With DFT (PBE), we obtain for Pb2HgTe3 (lead mercury telluride) (space group Imm2, no. 44) an enthalpy of formation of -0.26 eV/atom.
Calculations on Ca2TiSnO6 (calcium titanium tin oxide) (space group Fm-3m, no. 225) with vdW-DF-C09 (remark: doubtful) yield a hole effective mass (harmonic mean over directions) of 1.127 m₀.